Computed values

Task: estimate the r²SCAN+D3(BJ) result for Sc2S2Se (R3m).
Answer: stiffness matrix element C13 13.47 GPa, stiffness matrix element C33 49.35 GPa, stiffness matrix element C44 12.01 GPa and Poisson's ratio (Hill) 0.248